DFT results

bixbyite dysprosium oxide, N_i center | DD-RSH-CAM (remark: the guest may have taken a host atom's site) | nearest-neighbour N–Dy distance, charge state -3 2.14 angstrom